amorphous HfO$_2$ surface with an OH density of 6.7 nm⁻², inhibitor layer of benzotriazole (bound by benzotriazole + OH* → C6H4N3* + H2O), 1.19 nm² supercell
functional: rev-vdW-DF2//r2SCAN+rVV10
remark: r2SCAN+rVV10 missed its lab check on layers' densities and losses; one patch of a glass that a learned potential made
number of molecules per unit area at saturation (until sites run out or further molecules gain over 0.5 eV less than the first): 4.2 molecules per nm²

amorphous-phase InGaZnO$_4$, O atom (neighbours Ga at 1.84 Å (which has 4 O), Zn at 1.99 Å (4 O), In at 2.16 Å (5 O); 2.35 Å from the defect) at an O vacancy holding one H (charge +1; as H on metal; the missing O was bonded to 1 In, 1 Ga and 2 Zn; nearest metals Zn at 2.1 Å, Ga at 2.1 Å, In at 2.1 Å, Zn at 2.3 Å and Zn at 3.3 Å)
functional: DFT-r2SCAN
remark: not checked against measurements; a learned potential made the glass; without the cell's charged background, about 0.2 eV higher per unit of positive charge; with the core hole its sign may differ
O 1s binding energy shift without final-state effects, relative to the O average in the defect-free film: 0.20 eV
O 1s binding energy shift in the initial-state approximation, relative to the same atom without the defect: 0.39 eV

amorphous SiO2 with 4.1 OH per nm², bis(cyclopentadienyl)ruthenium adsorbed on a full inhibitor layer of acetic acid (bound by AcOH + OH* → C2H3O2* + H2O; 3.4 per nm²), less one molecule per cell,, 1.45 nm² cell, gas at 10 Pa
functional: transition-state theory on rev-vdW-DF2//r2SCAN+rVV10
remark: not checked against measurements; one patch of a glass that a learned potential made; the slab has a lower form; with estimated vibrations
log10(equilibrium coverage) of the molecularly adsorbed species at 250 °C, as a fraction of sites and with reactions neglected: -7.9

amorphous Si$_3$N$_4$ with 4.3 NH$_2$ and 4.3 NH per 100 Å² of surface, reaction [C2F3O2]* + Mo(CO)6 → [C2F3O2]Mo(CO)5* + CO at a full inhibitor layer of CF3COOH (bound by CF3COOH + NH2* → C2O2F3* + NH3; 3.4 per nm²), lateral cell area 1.16 nm², under 10 Pa of gas
functional: transition-state theory on rev-vdW-DF2//r2SCAN+rVV10
remark: not checked against measurements; its edge-sharing tetrahedra may be unusually reactive; one patch of a glass that a learned potential made; the slab has a lower form; with estimated vibrations
Arrhenius activation energy E$_a$ with the adsorbed state as initial state, T = 250 °C: 1.37 eV
log10 of the surface reaction rate constant relative to the adsorbed state, k in s⁻¹, T = 250 °C: -0.5
log10 of the back-reaction rate constant in s⁻¹ at 250 °C: 10.3
lg of the reactive collision probability at the surface at 250 °C: -14.2

gas-phase reaction Hf(SMe)4 → Hf(SMe)3 + SMe
functional: a collision-limit estimate on ωB97M-V//PBE0-D3(BJ)
remark: not checked against measurements
maximum possible log10 k∞ at 200 °C, k∞ in s⁻¹: -23.3
maximum possible log10 k∞ at 300 °C, k∞ in s⁻¹: -15.8
maximum possible log10 k∞ at 400 °C, k∞ in s⁻¹: -10.6

Si(110) with a single hydrogen atom chemisorbed on each first-layer silicon atom, etch step (*Si)(*SiH)2SiF + HF(g) + HF(g) → (*Si)(*SiH)SiF2 + *SiH2 + HF(g) (HF breaking the Si-Si chain bond, with a second HF as the proton's relay), 1.25 nm² surface cell
functional: HSE06-D3(BJ)//r2SCAN+rVV10
remark: not checked against measurements
coadsorption energy E$_{coads}$ of both reactant molecules (negative = bound): -0.66 eV
reaction energy from separated reactants to separated products: -0.24 eV
reaction energy before product desorption (relative to isolated reactants): -0.49 eV
desorption energy of the gas-phase product: 0.25 eV

ZnEt2 adsorbed on AlN(0001), with NH2 on three in four of the top Al atoms and NH3 on the rest, molecular adsorption, coverage 1.00 nm⁻²
functional: rev-vdW-DF2//r2SCAN+rVV10
remark: not checked against measurements; the slab has an unscreened polarization field
adsorption energy, defined as E(adsorbate/surface) − E(surface) − E(free adsorbate): -0.47 eV

gaseous bis(tert-butylimido)bis(dimethylamido)molybdenum (Mo(NtBu)2(NMe2)2), C atom (bonded to 3 H and C; one of 6 alike), isolated-molecule calculation
functional: HSE06 ΔSCF on r2SCAN+rVV10 geometries
remark: its lab check passed, but lacked some of these elements
C 1s core-electron binding energy (CEBE) relative to vacuum after calibration to a single measured line: 289.92 eV
C 1s BE shift from C with 4 bonded H neighbors in CH$_4$ vapor: -0.92 eV

indium zinc oxide (amorphous, 2 In per 1 Zn), In atom (bonded to 6 O; 2.26 Å from the defect) at an O vacancy (charge +2; the missing O was bonded to 3 In and 1 Zn; nearest metals Zn at 1.9 Å, In at 2.3 Å, In at 2.6 Å, In at 2.7 Å and In at 3.2 Å)
functional: HSE06 on r2SCAN geometries
remark: such values missed their lab check, which had only other elements; a learned potential made the glass
quadrupole coupling constant C_Q of ¹¹⁵In: 262 MHz

bare Mo(110) slab, Cl atom (in AlCl; bonded to Al) of reacted AlCl3 (split into AlCl (on Mo) and 2 × Cl (on Mo)), surface concentration Γ = 0.89 nm⁻²
functional: RPBE ΔSCF on r2SCAN+rVV10 geometries
remark: its lab check passed, but had no case like this; other products may be lower; a charge-transfer final state, so the main line may lie higher
chlorine 2p3/2 electron binding energy below the Fermi level after calibration against a single experimental peak: 198.75 eV

amorphous 1:2:1 indium-gallium-zinc oxide, 18 In atoms, pristine, quenched model 2
functional: HSE06 on r2SCAN geometries
remark: such values missed their lab check, which had only other elements; a learned potential made the glass
average absolute nuclear quadrupole coupling constant C_Q of ¹¹⁵In across all sites: 229 MHz
mean indium-115 quadrupolar coupling magnitude C_Q for the 10 atoms with 5 oxygen nearest neighbours: 239 MHz
mean indium-115 quadrupolar coupling magnitude C_Q for the 6 atoms with 6 oxygen nearest neighbours: 196 MHz

Cl on O's site in amorphous Ga2O3, at an O site originally bonded to Ga at 1.86 Å, Ga at 1.86 Å, Ga at 1.91 Å
functional: HISS
remark: a learned potential made the glass; not checked against measurements; one site in one model
ΔE$_{rxn}$ of O vacancy filling (½Cl$_2$ reference, charge 0 → +1, E$_F$ = E$_C$, negative when favored): -0.16 eV
ΔE$_{rxn}$ of O vacancy filling (½Cl$_2$ reference, charge +2 → +1, E$_F$ = E$_C$, negative when favored): -3.79 eV

P21/c monoclinic phase of HfO$_2$ with La dopants at 6.25% of cation sites and charge-neutralizing O vacancies at 1.56% of sites, film constrained in plane to the (001) net of the polar phase, biaxially strained by +1%, own lowest-energy orientation, alloy modeled by one Hf$_{30}$La$_2$O$_{63}$ SQS
functional: r2SCAN+rVV10
mass density: 9.852 g/cm³
ω$_{eff}$ of the polar phonons: 323 1/cm

3C-CSi (F$\bar{4}$3m), substitutional Cd impurity at the C site, charge state +1, 3 unpaired electrons, free-carrier scattering neglected, defect concentration 1 × 10²⁰ cm⁻³
functional: PBEsol (partly with r2SCAN force constants) + T-matrix and Boltzmann transport
remark: the same calculation in r2SCAN missed its lab check on dopants that give free carriers; the defect's scattering is probably a little low; leaves out scattering by the defect's spin or reorientation; from a small supercell, whose images affect the defect strongly
defect contribution to the mean phonon scattering rate at 2 THz: 450 ns⁻¹
defect contribution to the mean phonon scattering rate at 3 THz: 15 ns⁻¹
defect contribution to the mean phonon scattering rate at 4 THz: 14 ns⁻¹
defect contribution to the mean phonon scattering rate at 6 THz: 55 ns⁻¹
defect contribution to the mean phonon scattering rate at 8 THz: 160 ns⁻¹
defect contribution to the mean phonon scattering rate at 12 THz: 150 ns⁻¹

NO on Al-terminated Al$_3$Ta(110)
functional: detailed balance with unit sticking on RPBE//rev-vdW-DF2
remark: the same calculation in rev-vdW-DF2 missed its lab check on binding energies
log10 of the rate constant for desorption in s⁻¹ at 200 °C: -1.5
log10 of the rate constant for desorption in s⁻¹ at 300 °C: 1.7
log10 of the rate constant for desorption in s⁻¹ at 400 °C: 4.0

fluorinated α-Al2O3(1-102), with 8.2 terminal F and 8.2 bridging F per nm², etch step *AlF3 + HF(g) → *AlF3-F + H (on 1 O) (HF splitting its H-F bond), 1.22 nm² surface cell
functional: HSE06-D3(BJ)//r2SCAN+rVV10
remark: the surface is metastable, as it has a lower form
calculated E$_{gap}$ (thin slab, incl. surface states, before reaction): 7.52 eV
highest occupied orbital energy of the initial slab on the absolute vacuum scale: -12.47 eV
pre-reaction lowest unoccupied energy level of the slab with respect to vacuum: -4.95 eV

reaction Rh(acac)(CO)2* → Rh(CO)2* + acac* on Rh(111) precovered with 3.8 NH per nm², 1.57 nm² cell, acac: acetylacetonate
functional: RPBE//rev-vdW-DF2
activation energy from the adsorbed reactant: 0.96 eV
transition-state energy referenced to the vapor-phase reactant: 0.72 eV
transition-state destabilization relative to the clean surface, both energies referenced to the gas (positive = less stable): 0.49 eV

a single Mo adatom at an A step (with a square microfacet) of Cu(111)
functional: DFT-PBEsol
remark: the adatom is metastable, as it's lower once it enters or rearranges the surface
E$_{step}$ − E$_{terrace}$ (adatom at the lower step edge): -1.007 eV

reaction Ru(EtCp)(dmpd)(g) + 2 CH3OH(g) → Ru(s) + 7 C2H4(g) + 2 CO(g), dmpd: 2,4-dimethylpentadienyl
functional: CCSD(T) with measured sublimation enthalpies
ΔH$_{rxn}$(298 K): 4.33 eV

one Y atom on free-standing graphene with a divacancy
functional: rev-vdW-DF2 on r2SCAN+rVV10 geometries
remark: not checked against measurements; leaving the opening costs more
penetration barrier through the sheet from the landing site: 2.25 eV

Al$_3$Zr (Pm$\bar{3}$m), Zr self-interstitial, most stable open-site configuration found, dumbbells excluded
functional: RPBE + dilute-defect thermodynamics with r2SCAN vibrations
remark: not checked against measurements
log10 c$_{eq}$ (per lattice site) at 400 °C, stoichiometric composition: -22.3
log10 of the equilibrium defect site fraction (per lattice site) at 400 °C, 0.2 at.% Al excess: -24.4
log10 of the equilibrium defect site fraction (per lattice site) at 400 °C, 0.2 at.% Zr excess: -20.3

aqueous cleavage of the Sn-O bond of Sn(OH)3-OSn(OH)2CH3 (a cluster model of a tin-oxo resist) by OH⁻, hydrolysis reaction, 3 additional explicit waters, etchant concentration 1 mol/L
functional: ωB97M-V/SMD//B3LYP-D4
remark: this method missed its lab check; the metal has fewer neighbors than in many solids, so may react far more easily than its film; the metal may hold too few waters; ωB97M-V's barriers on metals are below measured ones; forms with a further bridge, which can be much lower, were left out
electronic part (gas phase) of the Gibbs activation barrier at 25 °C: 16.3 kJ/mol
implicit-solvent correction to the activation free energy at 25 °C: 6.2 kJ/mol
zero-point correction to the Gibbs free energy barrier at 25 °C: 1.7 kJ/mol
ΔH‡_thermal (25 °C, excl. ZPE): -2.9 kJ/mol
entropic barrier −TΔS‡ at 25 °C: 6.1 kJ/mol

gas-phase reaction Al(CH3CH(CH3)O)(CH3)2 + Si(OH)(CH3)(OSiH3)2 → Al(OSi(CH3)(OSiH3)2)(CH3)2 + CH3CH(CH3)OH, second reactant: a molecular model of a silanol beside a methyl; surface modeled: a low-k organosilicate
functional: r2SCAN-D4//ωB97X-D3(BJ)
remark: not checked against measurements; the pair has a much lower bound form, so the molecule may stay on the site instead; the new group bends back onto the metal, which a surface may not allow
enthalpy change from reactants to products at 298 K: -35.7 kJ/mol

bare W(110) versus amorphous Si$_3$N$_4$ with 4.3 NH$_2$ and 4.3 NH per nm², initial uptake of tetrakis(dimethylamido)hafnium after the inhibitor 2,2,6,6-tetramethyl-3,5-heptanedione (enol) (100 Pa; a full layer wherever it stays), precursor gas at 10 Pa
functional: transition-state theory on rev-vdW-DF2//r2SCAN+rVV10 (no better than guessing on published processes)
remark: this method missed its lab check on sticking probabilities; first steps on ideal surfaces, not a film's selectivity; one patch of a glass that a learned potential made; the slab has a lower form; this approach missed its lab check on selectivity; uptake on W(110) may be too high
lg of the substrate-to-substrate uptake rate ratio, W(110) divided by Si$_3$N$_4$, T = 150 °C: -10.1
lg of the substrate-to-substrate uptake rate ratio, W(110) divided by Si$_3$N$_4$, T = 250 °C: -8.2
lg of the substrate-to-substrate uptake rate ratio, W(110) divided by Si$_3$N$_4$, T = 350 °C: -6.9

CHCC adsorbed on Si-terminated CoSi2(111)
functional: RPBE//rev-vdW-DF2
remark: the same calculation in rev-vdW-DF2 missed its lab check
E$_f$ (vs. CH$_4$(g), H$_2$(g)): 5.99 eV

bare W(110) slab, Br atom (in Br4Hf; bonded to Hf, and to W of the surface; one of 2 alike) of reacted HfBr4 (split into Br2Hf (on W) and 2 × Br (on W)), surface concentration Γ = 0.88 nm⁻²
functional: PBEsol ΔSCF on r2SCAN+rVV10 geometries
remark: its lab check passed, but had no case like this; other products may be lower
bromine 3d5/2 electron binding energy below the Fermi level after calibration against a single experimental peak: 69.49 eV

Hf$_{0.5}$Zr$_{0.5}$O$_2$:Al,W (6.25 and 3.12 cat%, respectively) in the monoclinic P21/c phase, fully relaxed, single Zr$_{15}$Hf$_{14}$Al$_2$WO$_{64}$ SQS
functional: r2SCAN+rVV10
remark: not checked against measurements
smallest of the three pseudocubic lattice parameters: 5.091 Å
intermediate pseudocubic lattice parameter: 5.147 Å
long-axis lattice parameter of the pseudocubic cell: 5.301 Å

vitreous Si$_4$O$_5$N$_2$, one HCl molecule, closest guest–host pair H···O at 2.25 Å, in one cell's bottleneck, bounded by a ring of 6 Si, 1 N and 5 O and centred 1.93 Å from the nearest atom of the glass without the guest
functional: PBE0-D3(BJ) on r2SCAN+rVV10 geometries
remark: not checked against measurements; a learned potential made the glass; for the intact gas, which may also react with the glass
energy barrier for permeation from the gas phase to the highest saddle point on the most favourable path through the glass: 2.34 eV
energy barrier for diffusion along the easiest path through the glass (highest point minus lowest-energy site): 2.81 eV

electron-attachment-induced NCO loss from gas-phase HfCl$_3$(NCO) giving HfCl$_3$⁻
functional: B2GP-PLYP-D3(BJ)//ωB97X-D3(BJ)
remark: not checked against measurements
E$_{th}$ (thermochemical, 0 K): 4.29 eV

polar o-ZrO$_2$ with 6.25% of the cations replaced by Ti, cell relaxed to zero stress, single Zr$_{30}$Ti$_2$O$_{64}$ SQS, all units switched together through Pbcm, oxygen penetrating the cation planes
functional: DFT-PBEsol
remark: the same calculation in r2SCAN+rVV10 missed its lab check; real films switch at far lower fields
intrinsic coercive field for forward switching, from the steepest slope of the energy path: 13.4 MV/cm
intrinsic coercive field for backward switching, from the steepest slope of the energy path: 13.3 MV/cm

90° H-T (head-to-tail) DW with wall plane (101) in Zr$_{0.75}$Hf$_{0.25}$O$_2$ (Pca2_1, No. 29), a twin that exchanges a and c, by the operation (c,-b,a), cations ordered with one Hf in each 12-atom cell
functional: LDA on r2SCAN+rVV10 geometries
remark: not checked against measurements
domain wall energy density: 581.5 mJ/m²
wall-migration barrier for the entire wall advancing one step, each O staying in its own cation tetrahedron: 55.0 mJ/m²

MgO (1 1 0) surface (Fm$\bar{3}$m), slab thickness 16.3 Å, 1×1 surface unit cell, geometry optimized, interplanar distance at the cut 1.48 Å, mixed Mg/O termination on both faces, uppermost O atom
functional: DFT-r2SCAN
vertical shift from the bulk lattice site (positive towards the vacuum): -0.04 Å
displacement parallel to the surface from the ideal bulk site: 0.00 Å
q$_{Bader}$: -1.64 e
nearest O–Mg separation: 2.015 Å